Computed values

AgAuO2 (space group Pmna) was studied in r2SCAN meta-GGA, where its distance to the next valence band equals 0.64 eV.

Within r2SCAN meta-GGA, MgB12 (space group Fm-3m) is found to have a distance to the next valence band of 0.00 eV.

Within r2SCAN meta-GGA, Sr2Fe(CN)2 (space group Ibam) is found to have a distance to the next valence band of 0.18 eV.

Within r2SCAN+rVV10, K2MgSiSe4 (space group I-42m) is found to have a distance to the next valence band of 0.16 eV.

RbSrInCl6 (space group P-31c) was studied in r2SCAN+rVV10, where its distance to the next valence band equals 0.00 eV.

Within r2SCAN meta-GGA, Cs2V2O6·H2O (space group Pbcm) is found to have a distance to the next valence band of 0.00 eV.

Within r2SCAN+rVV10, C17H16O2 (space group P21) is found to have a distance to the next valence band of 0.00 eV.

Within r2SCAN+rVV10, RbAuSe2S (space group C2/c) is found to have a distance to the next valence band of 0.20 eV.